First-principles data

ωB97X-D3(BJ) run on product complex (PC) for the ligand exchange RhCl(CO)2(g) + BBr3(g) → RhBr(CO)2(g) + BBr2Cl(g), singlet finished: scissile Rh–Cl bond distance = 4.51 angstrom, bond order (Mayer) of the Rh–Cl bond broken on going from reactants to products = 0.00, scissile B–Br bond distance = 2.10 angstrom, bond order (Mayer) of the B–Br bond broken on going from reactants to products = 0.84, separation of the rhodium and bromine atoms between which the reaction forms a bond = 2.48 angstrom, Mayer bond order (MBO) of the Rh–Br bond created during the reaction = 0.55
ωB97X-D3(BJ) run on activated complex through which RhCl3 and SiH2Cl2 exchange ligands in the gas phase to form RhHCl2 and SiHCl3, singlet path finished: interatomic distance R(Rh-Cl) of the cleaving bond = 2.30 angstrom, Mayer bond order of the breaking Rh–Cl bond = 0.85, interatomic distance R(Si-H) of the cleaving bond = 2.00 angstrom, Mayer bond order of the breaking Si–H bond = 0.22, length of the developing rhodium–hydrogen bond = 1.52 angstrom, forming-bond Rh-H Mayer BO = 0.70
ωB97X-D3(BJ) run on activated complex through which RhHCl2 and SiH4 exchange ligands in the gas phase to form RhH2Cl and SiH3Cl, singlet path finished: interatomic distance R(Rh-Cl) of the cleaving bond = 2.31 angstrom, Mayer bond order of the breaking Rh–Cl bond = 0.67, interatomic distance R(Si-H) of the cleaving bond = 2.24 angstrom, Mayer bond order of the breaking Si–H bond = 0.11, length of the developing rhodium–hydrogen bond = 1.49 angstrom, forming-bond Rh-H Mayer BO = 0.81